Simulation summary

cubic strontium aluminum niobate (space group No. 225), Pb_Al, 1/4 substitution by DFT (r2SCAN) => lattice constant a 7.930 Å, mean distance from the doped site to its 6 nearest neighbours 2.177 Å, change in volume per atom 5.591 %